Computed values

When a Co-on-Cr substitution (Co$_\text{Cr}$) in CrAlO$_{2}$Cl$_{2}$ [Pmm2, orthorhombic] (1 in 4) is calculated with rev-vdW-DF2, the substitution energy E$_{sub}$ is 2.38 eV. When a neutral H interstitial in HfZrTi2O8 [P2] (36-atom cell) is calculated with DFT (PBE), the largest displacement of a host atom is 0.432 Å. When a two-dimensional (2D) nanosheet of 4H-tin disulfide (3 layers) is calculated with DFT-LDA (remark: doubtful), the VBM depth below vacuum is 6.75 eV. As measured, SnS2 (P-3m1) has an ionisation energy of 6.44 eV (single crystal, 300 K, slight surface contamination, possible band bending, XPS). We ran r2SCAN+rVV10 on ordered Sn$_{0.2}$Si$_{0.3}$Ge$_{0.5}$ [C2, monoclinic] and found that its calculated maximum gap around the Fermi energy is 0.746 eV and its calculated E$_{gap}$ (HOMO-LUMO) is 0.746 eV. We ran DFT (r2SCAN) on In$_{2}$NP [R3m, rhombohedral] and found that its density of states within about 0.4 eV of the Fermi energy is 0.079 states/eV per atom. When a neutral vacant S site (Va$_\text{S}$) (site 2 of 6) in Mg$_{2}$CdZn$_{3}$S$_{6}$ [P3m1, trigonal] (36-atom cell, from the pure elements) is calculated with DFT (PBE), the energy of formation is 3.74 eV. When the (11$\bar{2}$0) face of PbSi$_{3}$C$_{4}$ [P3m1, trigonal] (4.8 Å film) is calculated with DFT (PBEsol), the avg. NN distance r$_{NN}$ is 1.848 Å, the geometric slab thickness excluding atomic radii is 4.259 Å and the minimum atomic pair distance r$_{min}$ is 1.660 Å. When the (110) face of CaGa$_{2}$C$_{2}$ [P2/m, monoclinic] (10.2 Å film) is calculated with r2SCAN+rVV10, the E$_{vac}$ − E$_{F}$ is 3.47 eV. When the (010) face of NiCu$_{3}$ [C2/m, monoclinic] (3.8 Å film) is calculated with EAM (force field), the γ$_{surf}$ is 2.53 J m-2. We ran DFT (PBEsol) on the (001) surface of NbPS [Immm] (17.8 Å film) and found that its γ$_{surf}$ is 1.42 J m-2. We ran DFT (r2SCAN) on HfMoO$_{5}$ [Pmc2$_{1}$, orthorhombic] and found that its formation energy is -2.56 eV per atom. When BaSn [Cmcm] is calculated with DFT (PBE), the density of states within about 0.2 eV of the Fermi energy is 0.402 states/eV per atom and the ⟨v$_{F}$⟩ is 3.417 10⁵ m/s. When the (100) surface of GaB2N3 [Imm2] (8.2 Å film) is calculated with rSCAN (remark: doubtful: it includes the strain energy of another functional's geometry), the γ$_{surf}$ is 1.63 J m-2. When the (010) face of InGaS$_{3}$ [Cm, monoclinic] (7.7 Å film) is calculated with DFT (PBE), the E$_{vac}$ − E$_{CBM}$ is 4.41 eV. When a neutral vacant S site (Va$_\text{S}$) (site 3 of 3) in ordered MoS$_{0.75}$SeTe$_{0.25}$ [Pm, monoclinic] (24-atom cell, from the pure elements) is calculated with r2SCAN+D3(BJ), the energy of formation is 3.67 eV. We ran DFT (PBE) on the (100) face of HfMoSi [Pnma, orthorhombic] (13.8 Å film) and found that its E$_{vac}$ − E$_{F}$ is 3.06 eV. When the (0001) face of corundum-type indium(III) oxide [R$\bar{3}$c, rhombohedral] (9.7 Å film) is calculated with DFT (PBEsol), the E$_{vac}$ − E$_{CBM}$ is 5.11 eV. In the lab, In2O3 (Ia-3) shows an electron affinity of 4.3 eV. When Nb$_{4}$CNS$_{2}$ [P$\bar{3}$m1, trigonal] is calculated with MACE-MPA-0 (machine-learned potential), the C44 is 101.7 GPa. When a neutral Ga-on-Nb antisite (Ga$_\text{Nb}$) in lacunar spinel GaNb$_{4}$Se$_{8}$ (26-atom cell) is calculated with DFT-LDA, the density of states within about 0.4 eV of the Fermi energy is 0.458 states/eV per atom. When a Nb-on-Ta substitution (Nb$_\text{Ta}$) in AlB2-type tantalum diboride [P6/mmm, hexagonal] (under +0.75% of biaxial strain in the (0001) plane, 1 in 8) is calculated with PET-MAD-S 1.6 (machine-learned potential), the substitution energy E$_{sub}$ is -0.23 eV. We ran DFT (r2SCAN) on a neutral C interstitial (C$_\text{i}$) in ZrNbC$_{2}$ [R$\bar{3}$m, rhombohedral] (28-atom cell) and found that its density of states within about 0.4 eV of the Fermi energy is 0.252 states/eV per atom. We ran DFT (r2SCAN) on a neutral vacant Si site (Va$_\text{Si}$) (site 12 of 15) in ordered Ge$_{0.0625}$Si$_{0.9375}$ [Cm, monoclinic] (48-atom cell, Si-rich) (remark: doubtful) and found that its energy of formation is 3.03 eV. When a two-dimensional (2D) nanosheet of ordered Hf$_{0.5}$Zr$_{0.5}$PCl [Pm, monoclinic] (2 layers) is calculated with DFT (PBE) (remark: doubtful), the effective mass of electrons is 4.67 m0. We ran PET-MAD-S 1.6 (machine-learned potential) on Mo$_{2}$WC$_{3}$ [R32, rhombohedral] and found that its cell volume per atom is 10.4 Å³/atom.